First-principles data

When Sc₅Bi₄Se [I4/mmm, tetragonal] is calculated with MACE-MPA-0 (machine-learned potential), the lowest optical phonon frequency at Γ (imaginary shown as negative) is 35.43 1/cm.
We ran DFT-r2SCAN on MgCo4Ga3 [R-3m] and found that its lowest optical phonon frequency at Γ (imaginary shown as negative) is 139.3 1/cm.
We ran PET-OMat-S (machine-learned potential) on Sc₃Pt₄In [R-3m, rhombohedral] and found that its lowest optical phonon frequency at Γ (imaginary shown as negative) is 38.36 1/cm.
When SnGe₄SSe₄ [R3m, rhombohedral] is calculated with DFT-PBEsol, the lowest optical phonon frequency at Γ (imaginary shown as negative) is 45.77 1/cm.
When Ru₂Pt₃ [R-3m, rhombohedral] is calculated with MACE-MPA-0 (machine-learned potential), the lowest optical phonon frequency at Γ (imaginary shown as negative) is 50.09 1/cm.
When Zr₃Co₂Cu [P4/mmm, tetragonal] is calculated with EAM (force field), the lowest optical phonon frequency at Γ (imaginary shown as negative) is 102.6 1/cm.
We ran PET-OMat-S (machine-learned potential) on Sc₃NiZn₂ [Cmmm, orthorhombic] and found that its lowest optical phonon frequency at Γ (imaginary shown as negative) is 37.78 1/cm.
We ran DFT-PBEsol on Rb4Hg2O [C2/m] and found that its lowest optical phonon frequency at Γ (imaginary shown as negative) is 29.40 1/cm.
When HgZn₂S₂Te [Imm2, orthorhombic] is calculated with PET-MAD-S 1.6 (machine-learned potential), the lowest optical phonon frequency at Γ (imaginary shown as negative) is 37.12 1/cm.
We ran DFT-PBEsol on Ti₂IrGe₂ [C2/m, monoclinic] and found that its lowest optical phonon frequency at Γ (imaginary shown as negative) is 78.82 1/cm.
When Ba₂Sr₂Ca₃ [P-1, triclinic] is calculated with DFT-PBEsol, the lowest optical phonon frequency at Γ (imaginary shown as negative) is 34.34 1/cm.
When In₂GaAl₂As₅ [Imm2, orthorhombic] is calculated with PET-OMAD-S (machine-learned potential), the lowest optical phonon frequency at Γ (imaginary shown as negative) is 43.51 1/cm.